Calculated properties

Ru(0001) (clean), band of the C-H stretch of CH3 bonded to N (the 2nd highest in wavenumber of 4 such; 4 modes per cell) at the reacting site after the step Ti(NMe2)4 → Ti(NMe2)3* + NMe2*, 1.0 nm² cell | r2SCAN+rVV10 (remark: the product may have lower forms) | mean length of the stretching bonds: 1.102 Å | Cartesian force constant between the bond's two atoms (along the bond): 27.3 eV/Å²
amorphous In-Ga-Zn oxide (In:Ga:Zn = 2:1:3), Zn atom (bonded to 4 O; to 5 O without the defect; 2.40 Å from the defect) at an O vacancy (charge +2; the missing O was bonded to 1 In, 1 Ga and 2 Zn; nearest metals Zn at 2.2 Å, Ga at 2.3 Å, Zn at 2.4 Å, In at 2.6 Å and Zn at 3.4 Å) | DFT-r2SCAN (remark: not checked against measurements; a learned potential made the glass; without the cell's charged background, about 0.2 eV higher per unit of positive charge; with the core hole its sign may differ) | initial-state Zn 1s binding-energy shift (relative to its element's mean in the defect-free film): 0.24 eV | initial-state Zn 1s binding-energy shift (relative to the same atom without the defect): 0.32 eV